Calculated properties

When BN (zincblende, F-43m) is measured, the electron mobility is 200 cm²/(V s) (n-type, highest achieved, donor density 6e16 cm-3). We ran PBEsol on HSE06 bands with spin–orbit coupling on cubic boron nitride (BN) (F-43m, no. 216) (uniaxial strain ∥ [110]: -2%) and found that its electron mobility averaged over all directions at room temperature is 1308 cm² V⁻¹ s⁻¹, its longitudinal electron mobility (parallel to stress, 300 K) is 1217 cm² V⁻¹ s⁻¹ and its electron mobility μe at room temperature averaged over directions normal to the stress axis is 1353 cm² V⁻¹ s⁻¹.